Calculated properties

pyrite-type GeN2, [111] axis strained uniaxially by -3% by LDA -> calculated electronic band gap 2.61 eV
triclinic C2H8ClNOGe (P-1, triclinic), 4.5 GPa by HSE06+D3 -> calculated electronic band gap 5.44 eV
pyrite-type N2Si, [001] axis strained uniaxially by +2.4% by HSE06 -> calculated electronic band gap 6.72 eV
cubic CoRu2Sn (F-43m, cubic), in the Fe2CoSn lattice by PBEsol -> calculated electronic band gap 0.00 eV
cubic Ga2SeTi6 (Fm-3m, cubic) by SG4 -> calculated electronic band gap 0.21 eV
rhombohedral I6In2RbY (R3, rhombohedral) by r²SCAN+rVV10 -> calculated electronic band gap 2.80 eV
tetragonal La4O3 (I4/mmm, tetragonal), under biaxial strain of +1% in the (001) plane by HSE06 -> calculated electronic band gap 0.00 eV
orthorhombic AlAsO4 (C2221, orthorhombic) by SCAN0 -> calculated electronic band gap 7.48 eV